| Crystal | Symmetry | System | Functional | Remark | Result |
|---|---|---|---|---|---|
| Pb2ZrTiO6 | R3m | La on Pb's site, site 3a at 0 0 0.5 | DD-RSH-CAM | further charges may be stable | zero-phonon transition energy for hole capture by the q = 0 defect 3.12 eV; E_rel (h⁺ capture at q = 0) 0.81 eV; mean phonon energy ħω for hole capture at q = 0 82 meV; Huang–Rhys factor S (lower bound, hole capture, q = 0) 9.8; classical barrier height Eb for nonradiative h⁺ capture at q = 0 1.66 eV; luminescence band maximum for radiative capture of a hole by the defect with charge 0 2.31 eV |
| (100) Co1 S1 Sb1 surface | #198 | SbS termination above Co, from the bulk band edges | hybrid DFT (HSE06) | - | EA 4.12 eV |
| zinc-blende AlN | - | point defect V_{N} | r2SCAN with HSE06 band edges | - | emission FWHM at 300 K for electron capture in charge state +2 0.65 eV |
| As1 Ba1 F7 | #2 | point defect H_{i} | DD-RSH-CAM | - | (1+/1-) defect level above the top of the valence band 7.47 eV; (1+/1-) defect level below the bottom of the conduction band 3.01 eV |
| (001) Hg1 K1 S3 Sb1 surface | #15 | K termination above Sb, from the bulk band edges | r2SCAN+rVV10 | - | EA 2.55 eV |
| HfO2 | Pca21 | Si on Hf's site next to interstitial O | hybrid DFT (HSE06) | - | total magnetic moment in charge state +2 0 Bohr magnetons; total magnetic moment in charge state +1 1 Bohr magnetons; total magnetic moment in charge state 0 0 Bohr magnetons; total magnetic moment in charge state -2 0 Bohr magnetons |
| full-Heusler MgPd2Sb | - | dilute limit of Nb doping | DFT (r2SCAN) | it replaces Mg; with a chemical potential of -1.15 eV for the replaced atom | solution energy referenced to the solute's elemental chemical potential 0.22 eV |
| MgSnO3 | R3c | - | DFT (r2SCAN) | - | nearest-neighbour Sn–O distance 2.03 angstrom; nearest-neighbour Mg–O distance 2.04 angstrom |
| (110) antiperovskite Ni3CdN surface | - | NiCdN termination above 2 Ni | DFT (r2SCAN) | - | work function Φ 4.14 eV |
| (01-12) Cu3 Mg2 Ni1 surface | #166 | 2 Cu termination above Mg and, on the other side, Mg termination above NiCu | DFT (r2SCAN) | - | average surface energy 1.55 J/m2; mean tensile surface stress averaged over in-plane directions 1.1 N/m |
| zinc-blende InP | #216 | (Be_{In}–Cd_{In}) defect complex | hybrid DFT (HSE06) | - | total magnetic moment in charge state -2 0 Bohr magnetons |
| O19 Ta6 Te2 | #176 | point defect Te_{Ta} | DD-RSH-CAM | - | (1+/1-) defect level above the top of the valence band 3.15 eV; (1+/1-) defect level below the bottom of the conduction band 2.13 eV |
| Cu2Cd0.875Zn0.125GeS4 | #31 | random substitutional alloy | hybrid DFT (HSE06) | - | calculated band gap including spin-orbit coupling 1.68 eV; calculated band gap bowing parameter 0.01 eV |
| CsUVO6 | P21/c | (021) surface, ending in half a plane of O over Cs | DFT (r2SCAN) | - | calculated band gap at the surface 1.57 eV |
| Ag1 Au1 Te2 | #71 | - | r2SCAN+rVV10 | - | centre-to-centre layer separation in the crystal 5.91 angstrom; shortest distance between atoms in adjacent layers 3.72 angstrom |
| Bi3 La1 Te6 | #11 | point defect Pb_{Bi}, site 2e at 0.6 0.25 0.15, in the growth that favours it most | r2SCAN+rVV10 with HSE06 band edges | - | defect formation energy at mid-gap 0.13 eV |